DFT results

Task: estimate the LAK on r2SCAN geometries result for an O atom (of a hydroxyl; neighbours Ga at 1.98 Å (which has 5 O), Ga at 2.24 Å (5 O), In at 2.27 Å (6 O); H at 0.973 Å; 0.97 Å from the defect) at interstitial H (charge -1; as a hydroxyl; nearest metals Ga at 2.5 Å, In at 2.5 Å, Ga at 2.5 Å, Ga at 2.8 Å and In at 2.9 Å) in amorphous In-Ga oxide (In:Ga = 1:5) (remark: such values missed their lab check; a learned potential made the glass; metals trap two of the electrons, and in HSE06 such forms are almost never as stable as charge +1).
Answer: ¹⁷O QCC (C_Q) -6.75 MHz and asymmetry parameter η of the electric field gradient tensor 0.18

Q: What does HSE06 on r2SCAN geometries give for an O atom (bonded to 2 In, 1 Ga and 1 Zn at 1.95 to 2.24 Å) in a-In–Ga–Zn–O with cation ratio In:Ga:Zn = 1:3:6 (sample 4, generated by quenching, no defect introduced) (remark: such values missed their lab check; a learned potential made the glass)?
A: The ¹⁷O QCC (C_Q) is 2.49 MHz.

Q: What does LAK on r2SCAN geometries give for an O atom (bonded to 4 In at 2.13 to 2.20 Å) in glassy In$_2$O$_3$ (sample 2, generated by quenching, no defect introduced) (remark: such values missed their lab check; a learned potential made the glass)?
A: The ¹⁷O QCC (C_Q) is -1.83 MHz.

Task: estimate the DFT-r2SCAN result for an O atom (bonded to 2 In and 1 Ga; 3.36 Å from the defect) at interstitial H (charge +1; as a hydroxyl; nearest metals In at 2.3 Å, Ga at 2.6 Å, In at 2.6 Å, In at 2.7 Å and Ga at 2.9 Å) in a-In–Ga–Zn–O with cation ratio In:Ga:Zn = 2:2:1 (remark: such values missed their lab check; a learned potential made the glass).
Answer: ¹⁷O QCC (C_Q) 5.35 MHz and asymmetry parameter η of the electric field gradient tensor 0.10

Q: What does HSE06 on r2SCAN geometries give for an O atom (bonded to 1 In and 2 Ga; 2.76 Å from the defect) at an O vacancy holding one H (charge +1; as H on metal; the missing O was bonded to 1 In, 2 Ga and 1 Zn; nearest metals Zn at 1.9 Å, In at 2.0 Å, Ga at 2.4 Å, Ga at 2.9 Å and Ga at 3.2 Å) in a-In–Ga–Zn–O with cation ratio In:Ga:Zn = 1:2:1 (remark: such values missed their lab check; a learned potential made the glass; includes a lasting rearrangement of the glass)?
A: The ¹⁷O QCC (C_Q) is 5.62 MHz.

Q: What does LAK on r2SCAN geometries give for an O atom (bonded to 2 Ga and 1 Zn; 3.24 Å from the defect) at an O vacancy holding one H (charge -1; as H on metal; the missing O was bonded to 3 Ga; nearest metals Ga at 1.3 Å, Ga at 2.0 Å, Ga at 2.4 Å, Ga at 3.0 Å and Ga at 3.5 Å) in Ga-Zn-O in the amorphous phase (Ga:Zn at. ratio 5:1) (remark: such values missed their lab check; a learned potential made the glass; metals trap two of the electrons, and in HSE06 such forms are almost never as stable as charge +1)?
A: The ¹⁷O QCC (C_Q) is 5.43 MHz.

Q: What does HSE06 on r2SCAN geometries give for an O atom (bonded to 2 In and 2 Zn at 1.86 to 2.28 Å) in a-In–Ga–Zn–O with cation ratio In:Ga:Zn = 5:1:3 (sample 1, generated by quenching, no defect introduced) (remark: such values missed their lab check; a learned potential made the glass)?
A: The ¹⁷O QCC (C_Q) is 3.64 MHz.

Task: estimate the HSE06 on r2SCAN geometries result for an O atom (bonded to 4 In; 2.79 Å from the defect) at an O vacancy holding one H (charge -1; as H on metal; the missing O was bonded to 2 In and 1 Ga; nearest metals Ga at 2.0 Å, In at 2.7 Å, In at 3.0 Å, In at 3.1 Å and In at 3.4 Å) in a-In–Ga–Zn–O with cation ratio In:Ga:Zn = 10:1:1 (remark: such values missed their lab check; a learned potential made the glass; it may ionize in a larger cell; metals trap two of the electrons, and in HSE06 such forms are almost never as stable as charge +1; includes a lasting rearrangement of the glass).
Answer: ¹⁷O QCC (C_Q) -3.05 MHz